First-principles data

compound; case; method; remark; log10 of the site-normalized net reaction rate in s⁻¹ at 150 °C, with competing channels neglected; log10 of the site-normalized net reaction rate in s⁻¹ at 250 °C, with competing channels neglected; log10 of the site-normalized net reaction rate in s⁻¹ at 350 °C, with competing channels neglected
clean (0001) facet of Ru; "reaction [C5H9O2]* + Ru(tmm)(CO)3 → [C5H9O2]Ru(tmm)(CO)2* + CO (Ru(tmm)(CO)3 = tricarbonyl(trimethylenemethane)ruthenium) at a full inhibitor layer of pivalic acid (bound by tBuCOOH → C5H9O2* + ½ H2; 3.8 per nm²), less one molecule per cell,, 1.57 nm² periodic slab, gas held at 10 Pa"; transition-state theory on rev-vdW-DF2//r2SCAN+rVV10; "not checked against measurements; from a constrained structure, not a true saddle; the products lie above the transition state; the separated products may be too high; with estimated vibrations"; -12.9; -10.3; -8.6